formula; case; functional; remark; energetically favored charge state with the Fermi level at the top of the valence band of amorphous InGaZnO4 [e]; charge state of lowest formation energy at the conduction band minimum of amorphous InGaZnO4 [e]
O vacancy with added SH near the interface of amorphous Al2O3 on amorphous InGaZnO4; 0.2 Å into the amorphous InGaZnO4 from interface 1; HISS; "one site in one model; shallow levels aren't counted; the passivant doesn't stay bonded at the defect"; 4; 1
defect complex of an oxygen vacancy and an added hydrogen atom near the a-SiO2/a-InGaZnO4 heterointerface (model 2); 6.6 Å into the amorphous InGaZnO4 from interface 1; TASK; "one site in one model; shallow levels aren't counted; the passivant doesn't stay bonded at the defect; includes a wider rearrangement of the stack; its depth differs with its charge"; 3; 1